First-principles data

HF adsorbed on NiAl(110) exposing both Al and Ni atoms was studied in rev-vdW-DF2 (remark: this method missed its lab check on binding energies), where its harmonic free energy of adsorption at 10 Pa (200 °C) equals 0.70 eV, its harmonic free energy of adsorption at 10 Pa (300 °C) equals 0.89 eV and its harmonic free energy of adsorption at 10 Pa (400 °C) equals 1.07 eV.
Within PBE0-D3(BJ)/SMD//B3LYP-D4, Si nitride Si-N bond cleavage by HF + H₃O⁺ (Si(OH)₃-NH₂ cluster, water as solvent) (1 M pre-complexed etchant, +3 explicit H2O, associative route) (remark: this method missed its lab check; the change with temperature is unreliable; ωB97M-V's Si-N barriers are far below those from measured etch rates) is found to have a log10 of the Eyring rate per bond in s⁻¹ (80 °C, 1 mol/L of preassociated etchant) of 8.9.
Within r2SCAN-D4//ωB97X-D3(BJ), the electron-induced loss of a singly charged hydrogen cation from gas-phase OsH₃ leaving neutral OsH₂ and 2 free electrons (remark: not checked against measurements) is found to have a thermochemical threshold energy at 0 K of 16.65 eV.
Within RPBE + transition-state theory with r2SCAN vibrations, Ir1 Si1 [Pnma, No. 62] (0.2 at.% Si-rich) (remark: the same calculation in r2SCAN missed its lab check on diffusion in compounds; the perfect crystal would probably distort at 0 K; the crystal distorts easily, so it may depend on the cell; may not be converged with the cell's size; a lower path may exist) is found to have a Arrhenius activation energy at 300 °C of the net-transport (not tracer) diffusivity of Si (along c) of 1.85 eV, a log10 of the net-transport (not tracer) diffusivity of Si in cm²/s at 100 °C (along c) of -29.2, a log10 of the net-transport (not tracer) diffusivity of Si in cm²/s at 300 °C (along c) of -20.5 and a log10 of the net-transport (not tracer) diffusivity of Si in cm²/s at 400 °C (along c) of -18.1.
Within r2SCAN ΔSCF on r2SCAN+rVV10 geometries, a Si atom (bonded to O and 3 C) of intact adsorbed SiMe3(OMe) on bare Rh(111) surface (at a coverage of 1.01/nm²) (remark: not checked against measurements) is found to have an initial-state part of the Si 2p3/2 shift (relative to Si bonded to O and 3 C in gaseous SiMe3(OMe), after adding the adsorbate-free surface's work function) of 1.66 eV.
wurtzite-type GaN doped with magnesium on 4.17% of the cation sites and oxygen on 4.17% of the anion sites (0 GPa, Ga₄₆Mg₂N₄₆O₂ quasirandom supercell, single configuration, one polar domain) was studied in LDA (remark: not checked against measurements), where its elastic constant C11 equals 353 GPa, its elastic constant C12 equals 136 GPa, its elastic constant C13 equals 101 GPa, its elastic constant C33 equals 388 GPa and its elastic constant C44 equals 92 GPa.
an α-PbO₂-type (TiO₂)_12 cell with 1 × Mg_Ti and 1 × V_O (most stable configuration found, fully relaxed cell, P1 symmetry) was studied in r2SCAN+rVV10 (remark: not checked against measurements; the α-PbO2-type cell's phonons weren't tested), where its shortest lattice constant equals 4.528 Å, its middle lattice constant equals 4.918 Å, its longest lattice constant equals 5.510 Å, its volume per formula unit equals 30.67 Å³ and its largest displacement from an ideal site equals 0.30 Å.
the unimolecular decomposition of BF(OH)(g) to B(OH)(g) and F(g) was studied in r2SCAN-D4//ωB97X-D3(BJ) (remark: not checked against measurements), where its bond dissociation energy at 0 K equals 5.44 eV.